Simulation summary

PuNpCsO6 [C2/m] was studied in DFT-r2SCAN, where its mean electron effective mass equals 3.10 m_e.